Calculated properties

Q: What does Boltzmann equation in PET-MAD, on a structure that the potential relaxed and DFT didn't give for Lu₂HfO₅ (space group Imm2) (temperature: 300)?
A: The off-diagonal share of the lattice thermal conductivity at 300 K in an MLIP-based BTE calculation is 7.36 %, the four-phonon scattering rate normalized to the total rate for heat-carrying phonons at 300 K (BTE with MLP force constants) is 6.9 %, the phonon mean free path at which the normalized cumulative κL reaches 0.5 (BTE with an MLFF, T = 300 K) is 24.0 nm, the κL along a at 300 K (MLIP, BTE) is 5.00 W/m-K, the phononic thermal conductivity κph parallel to the crystallographic b axis at 300 K from the BTE with a machine learning potential (MLP) is 3.77 W/m-K and the c-axis phonon thermal conductivity κph at T = 300 K (Boltzmann transport equation, MLFF) is 5.07 W/m-K.